Calculations on rhombohedral TlBS2 in R-3c, #167 with HSE06 with spin-orbit coupling yield a calculated VBM–CBM gap of 2.4 eV.